AgBS$_2$ in R3, no. 146 by HSEsol → magnetic moment per atom 0.0 μB per atom
manganese chromate (MnCrO$_4$) in P2$_1$/c, no. 14 by PBE+U → E$_{form}$ -1.9 eV/atom
KDy2NiO5 in Pnma by r²SCAN → E$_{form}$ -2.7 eV/atom
SrTh$_4$O$_9$ in I$\bar{4}$, no. 82 by r²SCAN → E$_{form}$ -3.9 eV/atom
MgV$_2$O$_4$ in I4$_1$/amd, no. 141 by r²SCAN → E$_{form}$ -2.8 eV/atom
Ni$_6$Ge$_2$B in P$\bar{6}$2m, no. 189 by r²SCAN → B$_0$ 209 GPa
NaMn$_2$AlO$_6$ in Cmcm, no. 63 by r²SCAN+rVV10 → atomic volume 12 A^3/atom
Hf3Sb in Pm-3n by GGA-PBE → atomic volume 22 A^3/atom
ScIrTe in F$\bar{4}$3m, no. 216 by HSE → theoretical band gap 0.2 eV
lithium gallium oxide (LiGaO$_2$) in I$\bar{4}$2d, no. 122 by r²SCANh → E$_{form}$ -2.2 eV/atom
PbBeSiO4 in P1 by GGA-PBE → ρ 5.54 g/cm3, energy above the convex hull of competing phases 10 meV/atom, cohesive energy 5.71 eV/atom
BaFe$_2$PdO$_5$ in Pmma, no. 51 by r²SCAN+U → magnetic moment per atom 0.0 μB per atom
La$_7$Pt$_4$As$_6$ in R$\bar{3}$m, no. 166 by r²SCAN → E$_{form}$ -1.6 eV/atom
Ca3La2Ag5 in R-3m by r²SCAN → E$_{form}$ -0.3 eV/atom
Li$_2$PdSe$_2$ in Immm, no. 71 by r²SCAN → ρ 4.83 g/cm3, energy above the convex hull of competing phases 135 meV/atom, cohesive energy 3.34 eV/atom
EuGd$_2$O$_4$Br in P4/mmm, no. 123 by GGA-PBE → ρ 6.91 g/cm3, energy above the convex hull of competing phases 99 meV/atom, cohesive energy 5.88 eV/atom
EuMgAu in Pnma, no. 62 by GGA-PBE → E$_{form}$ -0.7 eV/atom
Tm$_4$Pt$_7$Al$_6$ in Im$\bar{3}$m, no. 229 by GGA-PBE (remark: 4f levels left out) → theoretical band gap 0.0 eV
ThZrSb in P4/nmm, no. 129 by r²SCAN+rVV10 → ρ 9.16 g/cm3, energy above the convex hull of competing phases -44 meV/atom, cohesive energy 5.84 eV/atom, electronic DOS g(E$_F$) 0.59 per eV per atom
Tl3Cu3Nb2S8 in C2 by DD-r²SCANH with spin-orbit coupling → lowest direct band-to-band transition energy minus band gap in DD-r2SCANH 0.35 eV
CsCr$_3$Te$_3$ in P6$_3$/m, no. 176 by r²SCAN+rVV10 → theoretical band gap 0.8 eV
Ga2SnBr8 in C2/m by rev-vdW-DF2 → atomic volume 34 A^3/atom
MnB$_2$O$_4$ in Ama2, no. 40 by r²SCAN+U → E$_{form}$ -2.5 eV/atom
LiPt$_2$Zn in I4/mmm, no. 139 by r²SCAN → magnetic moment per atom 0.0 μB per atom
CoFeF$_6$ in P2$_1$/c, no. 14 by r²SCAN+U → E$_{form}$ -2.4 eV/atom
RbCo$_3$O$_6$ in C2/m, no. 12 by r²SCAN+U → ρ 4.35 g/cm3, energy above the convex hull of competing phases -8 meV/atom
Ba$_2$Co$_2$O$_5$ in C2/c, no. 15 by r²SCAN+U → ρ 5.51 g/cm3
K$_2$FeGeTe$_4$ in I$\bar{4}$2m, no. 121 by r²SCAN → theoretical band gap 0.2 eV
CeRh$_3$C in Pm$\bar{3}$m, no. 221 by r²SCAN → E$_{form}$ -0.4 eV/atom
NbS$_2$Br$_2$ in C2/m, no. 12 by HSE → theoretical smallest direct band-gap energy E$_g$,dir 2.35 eV
MnI$_2$·2H$_2$O in Immm, no. 71 by r²SCAN+rVV10 → atomic volume 17 A^3/atom
strontium nickelate (SrNiO$_3$) in C2/m, no. 12 by r²SCAN+U → magnetic moment per atom 0.0 μB per atom